First-principles data

compound  case  theory  remark  result
bare NiSi(010), in the setting Pnma, whose b is the shortest axis  reaction [C4H9S]* + MoCl5 → Cl* + [C4H9S]MoCl4 at a full inhibitor layer of butanethiol (bound by BuSH → C4H9S* + H*; 4.4 per nm²), 1.13 nm² cell, gas at 10 Pa  transition-state theory on r2SCAN+rVV10  not checked against measurements; each molecule is taken to wait as the bound ion; from a constrained structure, not a true saddle; other bonds change too; the products lie above the transition state; the slab has a lower form; with estimated vibrations  log10 of the rate constant of the reverse reaction in s⁻¹ at 400 °C 4.3
clean molybdenum (110) surface  reaction C6H17N2Si* → CH2* + C5H15N2Si* at a full inhibitor layer of bis(dimethylamino)dimethylsilane (bound by SiMe2(NMe2)2 → SiC6H17N2* + ½ H2; 2.0 per nm²), 1.54 nm² cell  transition-state theory on rev-vdW-DF2//r2SCAN+rVV10  r2SCAN+rVV10 missed its lab check on layers' densities and losses; the products may lie far above their lowest places; with estimated vibrations  log10 of the rate constant of the reverse reaction in s⁻¹ at 250 °C 8.2
clean tungsten (110) surface  reaction HfI4 → HfI3* + I* at a full inhibitor layer of aniline (bound by aniline → C6H6N* + ½ H2; 2.7 per nm²), less one molecule per cell,, 1.48 nm² cell, gas at 10 Pa  transition-state theory on r2SCAN+rVV10  not checked against measurements; other bonds change too; with estimated vibrations  log10 of the rate constant of the reverse reaction in s⁻¹ at 250 °C -2.2
bare Ru(0001)  reaction C3H8ClSi* → CH2* + C2H6ClSi* at a full inhibitor layer of chlorotrimethylsilane (bound by SiMe3Cl → SiC3H8Cl* + ½ H2; 2.5 per nm²), 1.57 nm² cell  transition-state theory on optB88-vdW//r2SCAN+rVV10  r2SCAN+rVV10 missed its lab check on layers' densities and losses; some of the layer's molecules broke further as it was packed; the products may lie far above their lowest places; with estimated vibrations  log10 of the rate constant of the reverse reaction in s⁻¹ at 250 °C 10.4
clean copper (111) surface  reaction C2H5S* → C2H5* + S* at a full inhibitor layer of diethyl disulfide (bound by Et2S2 → 2 C2H5S*; 2.7 per nm²), 1.48 nm² cell  transition-state theory on optB88-vdW//r2SCAN+rVV10  r2SCAN+rVV10 missed its lab check on layers' densities and losses; the products may lie far above their lowest places; with estimated vibrations  log10 of the rate constant of the reverse reaction in s⁻¹ at 250 °C 6.0
clean cobalt (0001) surface  reaction C4H7O* + H2O → butanal + OH* at a full inhibitor layer of butanal (bound by butanal → C4H7O* + ½ H2; 6.1 per nm²), 1.47 nm² cell, gas at 10 Pa  transition-state theory on optB88-vdW//r2SCAN+rVV10  r2SCAN+rVV10 missed its lab check on layers' densities and losses; a higher saddle may lie on the way  log10 of the rate constant of the reverse reaction in s⁻¹ at 250 °C 9.6; log10 of the reactive sticking probability at 250 °C -16.4
amorphous Si3N4 with 4.3 NH2 and 4.3 NH per nm²  reaction APTES → SiC9H23NO3* (in which the surface's N-Si bond parts; APTES = (3-aminopropyl)triethoxysilane), 1.16 nm² cell, gas at 10 Pa  transition-state theory on r2SCAN+rVV10  this method missed its lab check on sticking probabilities; its edge-sharing tetrahedra may be unusually reactive; one patch of a glass that a learned potential made; other bonds change too; the slab has a lower form  log10 of the rate constant of the reverse reaction in s⁻¹ at 250 °C -3.2
OH-terminated monoclinic HfO2(-111) (2.3 terminal and 2.3 bridging OH nm⁻²)  reaction MoCl5 → MoCl4* + Cl*, 1.31 nm² cell, gas at 10 Pa  transition-state theory on optB88-vdW//r2SCAN+rVV10  r2SCAN+rVV10 missed its lab check on sticking probabilities; a higher saddle may lie on the way; an unconfirmed saddle; from a constrained structure, not a true saddle; other bonds change too; the saddle covers only part of the step; the saddle may be that of another motion  log10 of the rate constant of the reverse reaction in s⁻¹ at 250 °C 6.7
hydroxylated hexagonal La2O3(0001), with 10.0 OH per nm²  reaction O-H* + HfCl4 → O-HfCl3* + HCl, 1.20 nm² cell, gas at 10 Pa  transition-state theory on HSE06-D3(BJ)//r2SCAN+rVV10  r2SCAN+rVV10 missed its lab check on sticking probabilities; a higher saddle may lie on the way; other bonds change too; the saddle may be that of another motion; the slab has a lower form; the surface has many forms, and lower ones may exist  log10 of the rate constant of the reverse reaction in s⁻¹ at 250 °C 11.1
pristine TiN(100)  reaction [C4H7O]* + HfCl4 → Cl* + [C4H7O]HfCl3* at a full inhibitor layer of butanal (bound by butanal → C4H7O* + ½ H2; 5.6 per nm²), less one molecule per cell,, 1.78 nm² cell, gas at 10 Pa  transition-state theory on rev-vdW-DF2//r2SCAN+rVV10  not checked against measurements; from a constrained structure, not a true saddle; in the adsorbed product the ligand only bridges to the surface; the rate leaves out the wait in a deeper state, so may be far too fast; the top may be a constrained point on the way into the layer; the top of the way in, as none of the reaction's own was located; with estimated vibrations  log10 of the rate constant of the reverse reaction in s⁻¹ at 250 °C -2.5
amorphous MoO3 with 4.1 OH per nm² (a model of molybdenum's native oxide), carrying the product of O-H* + Mo(NMe2)4 → O-Mo(NMe2)3* + HNMe2  reaction Mo(NMe2)3* + H2 → MoH(NMe2)2* + HNMe2, 1.46 nm² cell, gas at 10 Pa  transition-state theory on r2SCAN+rVV10  not checked against measurements; a spin crossing wasn't calculated; its electronic state is in doubt; one patch of a glass that a learned potential made; the precursor's own reaction is doubtful  log10 of the rate constant of the reverse reaction in s⁻¹ at 250 °C 4.7; log10 of the reactive sticking probability at 250 °C -12.7
distorted bare cubic TaN(100) surface  reaction HfCp(NMe2)3 → Hf(C5H5)(NMe2)2* + NMe2* (HfCp(NMe2)3 = (cyclopentadienyl)tris(dimethylamido)hafnium), 1.54 nm² cell, gas at 10 Pa  transition-state theory on optB88-vdW//r2SCAN+rVV10  r2SCAN+rVV10 missed its lab check on sticking probabilities; a structure isn't fully relaxed; its electronic state is in doubt; the ideal slab's distortion is peculiar to this cell  log10 of the rate constant of the reverse reaction in s⁻¹ at 250 °C 2.6; log10 of the reactive sticking probability at 250 °C 0.0